At the RPBE on rescaled r2SCAN geometries level, the Mn-H pair (Mn on Co's site and interstitial H) in Co (Fm-3m) (108-site supercell, 3.05 Å apart, sharing 3 host neighbours, H beside 6 Co) (remark: not checked against measurements) shows a binding energy (positive if they attract) of 0.012 eV.

According to r2SCAN, the substitutional Al-P pair (both on Mo sites) in molybdenum (Mo) (Im-3m) (108-site supercell, 2.90 Å apart on lattice sites 2.73 Å apart, no shared host neighbours) (remark: this method missed its lab check on indium's pairs in Cu and Ag) has a binding energy (positive if they attract) of -0.423 eV.

At the r2SCAN level, the substitutional Mn-P pair (both on Cu sites) in copper (Cu) (Fm-3m) (supercell with 108 lattice sites) (remark: this method missed its lab check on indium's pairs in Cu and Ag) shows a binding energy (of the most stable configuration found, positive if they attract) of 0.073 eV.

At the PBEsol on rescaled r2SCAN geometries level, the defect pair of silicon and off-center chlorine, each replacing one ruthenium atom, in ruthenium metal (Ru) (P6_3/mmc) (supercell of 96 sites, pair distance 3.61 Å, ideal sites 3.79 Å apart, 2 shared host neighbours, Cl with 3 neighbouring Ru) (remark: the same calculation in r2SCAN missed its lab check on indium's pairs in Cu and Ag; may include binding to the vacancy beside Cl; the interaction reaches far, so further shells and periodic images may matter) shows a binding energy (positive if they attract) of -0.077 eV.

At the r2SCAN+rVV10 level, one V atom on free-standing monolayer 1T-PtS2 with one S vacancy in the upper face (remark: this method missed its lab check; a lower state that displaces an atom of the sheet isn't counted) shows a binding energy (at its deepest site, against the free atom, positive if bound) of 4.76 eV and an energy relative to bulk V (at its deepest site) of 0.15 eV.

At the RPBE on r2SCAN+rVV10 geometries level, one Pt atom on free-standing pristine monolayer WSe2 in the 1H phase, under 2% biaxial tension (remark: the same calculation in r2SCAN+rVV10 missed its lab check) shows a binding energy (at its deepest site, against the free atom, positive if bound) of 1.92 eV.

At the r2SCAN level, the substitutional-interstitial Mn-O pair (Mn on the Al site) in ruthenium aluminide (RuAl) (Pm-3m) (CsCl-type, supercell with 108 lattice sites) (remark: not checked against measurements; the lone Mn would take another site where the host is poor in Ru) shows a binding energy (of the most stable configuration found, positive if they attract) of 0.016 eV.

According to RPBE on rescaled r2SCAN geometries, the substitutional-interstitial Si-O pair (Si on the Cu site) in copper dialuminide (CuAl2) (I4/mcm) (θ-phase supercell with 96 lattice sites) (remark: not checked against measurements; the lone Si has another site of nearly the same energy) has a binding energy (of the most stable configuration found, positive if they attract) of -0.004 eV.

According to rev-vdW-DF2 on r2SCAN+rVV10 geometries, one Cr atom on free-standing pristine monolayer MoS2 in the 1H phase, under 2% biaxial tension (remark: the same calculation in r2SCAN+rVV10 missed its lab check) has a binding energy (at its deepest site, against the free atom, positive if bound) of 1.45 eV and an energy relative to the free atom (at the transition state for passing through) of -0.07 eV.

At the HSE06+rVV10 on r2SCAN+rVV10 geometries level, Ga adatom on a free-standing h-BN monolayer with a 21.8° 5-7 grain boundary with N-N bonds (remark: the same calculation in r2SCAN+rVV10 missed its lab check) shows a binding energy (at its deepest site, against the free atom, positive if bound) of 0.62 eV, an energy relative to the free atom (at the transition state for passing through) of 2.13 eV, an energy relative to an adatom on the pristine sheet (at its deepest site) of -0.31 eV and an energy relative to an adatom on the pristine sheet (at the transition state for passing through) of 2.43 eV.

At the rev-vdW-DF2 on r2SCAN+rVV10 geometries level, one B atom on free-standing monolayer 1H-MoS2 with O in place of one S of the upper face (remark: barely checked against measurements; a lower state that displaces an atom of the sheet isn't counted) shows a binding energy (at its deepest site, against the free atom, positive if bound) of 2.91 eV and an energy relative to an adatom on the pristine sheet (at its deepest site) of -0.23 eV.

At the rev-vdW-DF2 on r2SCAN+rVV10 geometries level, lone cadmium atom on a free-standing one-layer 1H-MoSe2 membrane with a small pore of two neighbouring missing Se columns (remark: the same calculation in r2SCAN+rVV10 missed its lab check) shows a binding energy (at its deepest site, against the free atom, positive if bound) of 0.81 eV, an energy relative to the free atom (at the transition state for passing through) of -0.17 eV, an energy relative to an adatom on the pristine sheet (at its deepest site) of -0.64 eV and an energy relative to an adatom on the pristine sheet (at the transition state for passing through) of 0.00 eV.

At the RPBE on r2SCAN+rVV10 geometries level, single Cs atom on freestanding pristine monolayer 1T-PtS2 (remark: the same calculation in r2SCAN+rVV10 missed its lab check) shows a binding energy (at its deepest site, against the free atom, positive if bound) of 1.77 eV and an energy relative to the free atom (at the transition state for passing through) of 6.19 eV.

According to PBEsol on rescaled r2SCAN geometries, the defect pair of chlorine and off-center oxygen, each replacing one nickel atom, in nickel monoaluminide (NiAl) (Pm-3m) (CsCl-type structure, 108-site supercell, pair separation 2.65 Å, lattice-site separation 2.86 Å, 2 shared host neighbors, O coordinated by 4 Al and 1 Ni) (remark: not checked against measurements; may include binding to the vacancy beside O; the interaction reaches far, so further shells and periodic images may matter) has a binding energy (positive if they attract) of 0.482 eV.

At the PBEsol on rescaled r2SCAN geometries level, the substitutional Ti-P pair (both on Al sites) in aluminum (Al) (Fm-3m) (supercell of 108 sites, pair distance 4.18 Å, ideal sites 3.99 Å apart, 4 shared host neighbours) (remark: the same calculation in r2SCAN missed its lab check on indium's pairs in Cu and Ag) shows a binding energy (positive if they attract) of 0.123 eV.

At the r2SCAN+rVV10 level, 1T-TiS2 monolayer, free-standing, with adjacent upper-face and lower-face S vacancies at minimum separation and one Hf atom (remark: this method missed its lab check; the empty opening is metastable; at its deepest site the atom has taken the place of one Ti, which it pushed off; a lower state that displaces an atom of the sheet isn't counted) shows a binding energy (at its deepest site, against the free atom, positive if bound) of 7.34 eV, an energy relative to bulk Hf (at its deepest site) of -0.66 eV and an energy relative to an adatom on the pristine sheet (at its deepest site) of -0.65 eV.

At the r2SCAN+rVV10 level, one Ga atom on free-standing monolayer 1H-MoTe2 with O in place of one Te of the upper face (remark: this method missed its lab check) shows a binding energy (at its deepest site, against the free atom, positive if bound) of 2.18 eV, an energy relative to the free atom (at the transition state for passing through) of 0.34 eV, an energy relative to bulk Ga (at its deepest site) of 0.85 eV, an energy relative to bulk Ga (at the transition state for passing through) of 3.37 eV, an energy relative to an adatom on the pristine sheet (at its deepest site) of -0.79 eV and an energy relative to an adatom on the pristine sheet (at the transition state for passing through) of 1.72 eV.

At the rev-vdW-DF2 on r2SCAN+rVV10 geometries level, single niobium atom on free-standing graphene with a divacancy whose 4 rim atoms alternate N, O, N, ... (remark: the same calculation in r2SCAN+rVV10 missed its lab check) shows a binding energy (at its deepest site, against the free atom, positive if bound) of 6.88 eV, an energy relative to the free atom (at the transition state for passing through) of -3.98 eV, an energy relative to an adatom on the pristine sheet (at its deepest site) of -5.41 eV and an energy relative to an adatom on the pristine sheet (at the transition state for passing through) of -2.52 eV.

At the r2SCAN+rVV10 level, lone Pt adatom on a suspended 1H-MoS2 sheet, one layer thick, strained 2% in biaxial tension, with two nearest S vacancies on opposite surfaces (remark: this method missed its lab check) shows a binding energy (at its deepest site, against the free atom, positive if bound) of 5.75 eV, an energy relative to bulk Pt (at its deepest site) of 0.36 eV and an energy relative to an adatom on the pristine sheet (at its deepest site) of -2.49 eV.

According to r2SCAN+rVV10, lone In adatom on a suspended 1H-MoS2 sheet, one layer thick, strained 4% in biaxial tension, with two nearest S vacancies on opposite surfaces (remark: this method missed its lab check) has a binding energy (at its deepest site, against the free atom, positive if bound) of 2.83 eV, an energy relative to bulk In (at its deepest site) of -0.19 eV and an energy relative to an adatom on the pristine sheet (at its deepest site) of -0.81 eV.

At the r2SCAN+rVV10 level, Nb single atom on free-standing 1H-phase MoS2 monolayer with one Re dopant occupying one Mo site (remark: this method missed its lab check; a lower state that displaces an atom of the sheet isn't counted) shows a binding energy (at its deepest site, against the free atom, positive if bound) of 4.66 eV, an energy relative to bulk Nb (at its deepest site) of 2.10 eV and an energy relative to an adatom on the pristine sheet (at its deepest site) of -2.00 eV.

At the PBEsol on rescaled r2SCAN geometries level, the Al-H pair (Al on Rh's site and interstitial H) in Rh (Fm-3m) (108-site supercell, 4.25 Å apart, sharing 1 host neighbour, H beside 6 Rh) (remark: not checked against measurements) shows a binding energy (positive if they attract) of 0.013 eV.

According to PBEsol on rescaled r2SCAN geometries, the N_Ni–O_Ni defect pair, with both N and O off-center, in nickel monosilicide (NiSi) (Pnma) (MnP prototype, 96 sites in the supercell, d = 3.24 Å, site distance 3.34 Å, common host neighbours: 1, 3 Si + 1 Ni around N, 3 Si around O) (remark: not checked against measurements; may include binding to the vacancies beside the guests; the interaction reaches far, so further shells and periodic images may matter) has a binding energy (positive if they attract) of -0.399 eV.

At the RPBE on r2SCAN+rVV10 geometries level, one Pb atom adsorbed on free-standing monolayer h-BN perforated by a six-atom (one-ring) hole (remark: the same calculation in r2SCAN+rVV10 missed its lab check) shows a binding energy (at its deepest site, against the free atom, positive if bound) of 4.52 eV, an energy relative to the free atom (at the transition state for passing through) of -4.43 eV, an energy relative to an adatom on the pristine sheet (at its deepest site) of -4.51 eV and an energy relative to an adatom on the pristine sheet (at the transition state for passing through) of -4.41 eV.